Calculated properties

Compound  System  Functional  Remark  Product-state bond length of the newly formed Si–O bond [angstrom]  Product-state bond length of the newly formed H–O bond [angstrom]
amorphous SiO₂ with 4.1×10¹⁴ OH/cm²  reaction O-H* + SiH2I2 → O-SiH2I* + HI (first ligand exchange), lateral cell area of 1.45 nm²  r2SCAN+rVV10  one patch of a glass that a learned potential made  1.66  0.97